Simulation summary

compound, system, functional, remark, electronic energy of the quartet relative to the doublet [eV]
gaseous IrOCl⁻, "doublet, anion of: chlorooxoiridium", B2GP-PLYP-D3(BJ)//ωB97X-D3(BJ), a ground state's spin is unsure; spin-contaminated, 0.19
gaseous FeCpEt(CO)⁻, "doublet, rearranged, anion of: carbonyl(cyclopentadienyl)(ethyl)iron", r²SCAN-D4//ωB97X-D3(BJ), -, 0.79
gaseous MoCp(OH)2, name: (cyclopentadienyl)dihydroxomolybdenum, ωB97M-V//ωB97X-D3(BJ), a ground state's spin is unsure, 0.06
gaseous FeCl2(CO)3⁻, "doublet, anion of: tricarbonyldichloroiron", B2GP-PLYP-D3(BJ)//ωB97X-D3(BJ), spin-contaminated, 0.40
gaseous Zr(NEt2), name: (diethylamido)zirconium, B2GP-PLYP-D3(BJ)//ωB97X-D3(BJ), a ground state's spin is unsure, 0.28
gaseous CoCp2, name: bis(cyclopentadienyl)cobalt, B2GP-PLYP-D3(BJ)//ωB97X-D3(BJ), a ground state's spin is unsure, 0.55
gaseous Mo(CO)(PF3)⁻, "doublet, anion of: carbonyl(trifluorophosphine)molybdenum", r²SCAN-D4//ωB97X-D3(BJ), -, 0.25
gaseous Ru(PMe3)⁻, "doublet, anion of: (trimethylphosphine)ruthenium", PBE0-D3(BJ)//ωB97X-D3(BJ), -, 0.29
gaseous TiCp(NH2)⁻, "doublet, anion of: amido(cyclopentadienyl)titanium", B2GP-PLYP-D3(BJ)//ωB97X-D3(BJ), a ground state's spin is unsure; more diffuse functions might bind the anion more; the ion is at best metastable, 0.24